Task: estimate the HSE06-D3(BJ)//r²SCAN+rVV10 result for the etch step (*Si)2GeCl2 + Cl2(g) → (*Si)GeCl3 + *SiCl (Cl2 breaking the Ge-Si back bond; once the site has reacted with 1 Cl2; Ge in place of the reacting Si atom) on (2×1) Si(100) with Cl on every dimer atom, one each (cell area 1.18 nm²) (remark: not checked against measurements; includes the strain of a crowded layer).
Answer: pre-reaction adsorption energy, negative for a bound state -0.19 eV and energy of reaction, separated reactants to product -2.25 eV

Task: estimate the HSE06-D3(BJ)//r²SCAN+rVV10 result for the reaction Ga-O-H* + HfCl4 → Ga-O-HfCl3* + HCl (next cycle's ligand exchange; following O-H* + GaMe3 → O-GaMe2* + CH4 and then O-GaMe2* + H2O → O-GaMe(OH)* + CH4 and then O-GaMe(OH)* + H2O → O-Ga(OH)2* + CH4; the grafted Ga is bonded to one O and one OH of the surface) on α-cristobalite SiO$_2$(101) with single silanols (one OH per surface Si) at 4.9 per nm² (surface supercell of 1.63 nm²) (remark: not checked against measurements).
Answer: adsorption energy prior to reaction, negative for binding -1.82 eV, reaction energy from separated reactants to separated products -0.46 eV, reaction energy at the most stable site found, from separated reactants to separated products -0.55 eV, product-complex energy relative to the separated reactants (products adsorbed, not yet desorbed) -0.76 eV and energy needed to release the adsorbed product into the gas phase 0.30 eV